Task: estimate the DFT-HSE06 result for ZrVSi2O7 (C2, no. 5) (magnetic moments reversed on every other (110) plane).
Answer: calculated band gap Eg 2.98 eV

Task: estimate the r²SCAN+D3(BJ) result for eriochalcite (H4CuO2Cl2) (at 2.5 GPa).
Answer: calculated band gap Eg 1.14 eV

Q: What does PBE0 give for BaP (P-6m2, no. 187)?
A: The calculated band gap Eg is 1.97 eV.

Q: What does B3LYP give for CaSe (R-3m, no. 166)?
A: The calculated band gap Eg is 3.80 eV.
Measurements on CaSe (phase not stated) find a band gap of 3.85 eV (2 K, indirect, X-Γ).

Task: estimate the AM05 result for double perovskite Sr2AlNbO6 (uniaxial strain ε = +1.2% along [111]).
Answer: calculated band gap Eg 2.96 eV

Q: What does DFT-r2SCAN give for Na2UF8 (I4/mmm) (+3.6% biaxial strain in the (001) plane, other dimensions held)?
A: The calculated band gap Eg is 3.21 eV.

Task: estimate the DD-PBE0 result for KHCl2 (R-3m, no. 166).
Answer: calculated band gap Eg 9.10 eV

Q: What does rVV10 give for C3H5NS2 (P-1, no. 2) (at 4.5 GPa)?
A: The calculated band gap Eg is 2.31 eV.